Computed values

Compound  Space group  Case  Functional  Density of states within about 0.2 eV of the Fermi level [states/eV per atom]
In2AlNP2  P3m1, No. 156  at p = 4.5 GPa  GGA-PBEsol  0.095